Computed values

| crystal | system | theory | remark | bond dissociation enthalpy at 298 K [kJ/mol] | Gibbs energy of reaction at 298 K and 1 bar [kJ/mol] | Gibbs energy of reaction at 500 K and 1 bar [kJ/mol] | Gibbs energy of reaction at 700 K and 1 bar [kJ/mol] |
|---|---|---|---|---|---|---|---|
| the gas-phase reaction Ru(cod)(CO)3 → Ru(CO)3 + cod | cod: 1,5-cyclooctadiene | ωB97M-V//PBE0-D3(BJ) | not checked against measurements | 242.8 | 183 | 141 | 99 |